Calculated properties

## Ti5Ni3 (space group P4/mmm), +2.4% biaxial strain in the (001) plane
DFT (r2SCAN) results
lattice strain Δd/d_0 of the (001) planes: -3.640 %

## tetragonal Al4GaAs2Sb3 (space group #119), -1% biaxial strain in the (001) plane
hybrid DFT (HSE06) results
lattice strain Δd/d_0 of the (001) planes: 0.918 %

## monoclinic AgTe2O5 (space group #15), +1.6% biaxial strain in the (001) plane
r2SCAN+D3(BJ) results
lattice strain Δd/d_0 of the (001) planes: -1.409 %

## tetragonal Al10Cu2MoW3 (space group #123), -0.5% biaxial strain in the (001) plane
DFT (r2SCAN) results
lattice strain Δd/d_0 of the (001) planes: 0.224 %

## tetragonal AuNa2K3O2Te (space group #115), -2% biaxial strain in the (001) plane
hybrid DFT (HSE06) results
lattice strain Δd/d_0 of the (001) planes: 1.097 %

## tetragonal InSe (indium monoselenide) (space group #139), +0.5% biaxial strain in the (001) plane
DFT (r2SCAN) results
lattice strain Δd/d_0 of the (001) planes: -0.244 %

## tetragonal Ga5P2AsSb2 (space group #119), -3% biaxial strain in the (001) plane
DFT (r2SCAN) results
lattice strain Δd/d_0 of the (001) planes: 2.553 %

## tetragonal Al2Co2AuFeTi2 (space group #115), +0.75% biaxial strain in the (001) plane
DFT-PBEsol results
lattice strain Δd/d_0 of the (001) planes: -0.933 %

## tetragonal Cr3V2 (space group #139), -2% biaxial strain in the (001) plane
DFT (r2SCAN) results
lattice strain Δd/d_0 of the (001) planes: 1.415 %

## tetragonal Ga5Mn2 (space group #127), -4.5% biaxial strain in the (001) plane
DFT (r2SCAN) results
lattice strain Δd/d_0 of the (001) planes: 2.152 %

## AlGaTe2 (space group P4/nmm), -0.5% biaxial strain in the (001) plane
DFT (r2SCAN) results
lattice strain Δd/d_0 of the (001) planes: 0.238 %

## tetragonal Al2PdIr2MnTi2 (space group #115), +1.6% biaxial strain in the (001) plane
DFT (r2SCAN) results
lattice strain Δd/d_0 of the (001) planes: -1.852 %

## WGe2 (space group I4/mmm), +2.4% biaxial strain in the (001) plane
DFT (r2SCAN) results
lattice strain Δd/d_0 of the (001) planes: -0.965 %

## tetragonal FeMnYGe2 (space group #119), -0.75% biaxial strain in the (001) plane
DFT-PBEsol results
lattice strain Δd/d_0 of the (001) planes: 0.842 %

## tetragonal In3CuLu4 (space group #123), +2.4% biaxial strain in the (001) plane
DFT (r2SCAN) results
lattice strain Δd/d_0 of the (001) planes: -3.125 %

## VNi3Se4 (space group P-42m), -1% biaxial strain in the (001) plane
DFT (r2SCAN) results
lattice strain Δd/d_0 of the (001) planes: 0.668 %

## tetragonal Ni2CaAs2 (space group #129), -4.5% biaxial strain in the (001) plane
DFT (r2SCAN) results
lattice strain Δd/d_0 of the (001) planes: 4.832 %

## Sr4CaZn (space group P4/mmm), -3.6% biaxial strain in the (001) plane
DFT (r2SCAN) results
lattice strain Δd/d_0 of the (001) planes: 2.703 %

## AgHg2GaTe4 (space group I-42m), -1.5% biaxial strain in the (001) plane
DFT (r2SCAN) results
lattice strain Δd/d_0 of the (001) planes: 1.998 %

## tetragonal TaTiO4 (space group #119), -0.8% biaxial strain in the (001) plane
DFT (r2SCAN) results
lattice strain Δd/d_0 of the (001) planes: 1.136 %

## tetragonal AuIn3Sr4N4 (space group #107), -0.75% biaxial strain in the (001) plane
DFT (r2SCAN) results
lattice strain Δd/d_0 of the (001) planes: 0.434 %

## CaScAl6 (space group P4/mmm), -3% biaxial strain in the (001) plane
DFT (r2SCAN) results
lattice strain Δd/d_0 of the (001) planes: 1.226 %

## CoNi2Pd (space group P4/mmm), -2% biaxial strain in the (001) plane
DFT-PBEsol results
lattice strain Δd/d_0 of the (001) planes: 2.534 %

## tetragonal CdPb2SSe2 (space group #107), +0.8% biaxial strain in the (001) plane
DFT (r2SCAN) results
lattice strain Δd/d_0 of the (001) planes: -0.317 %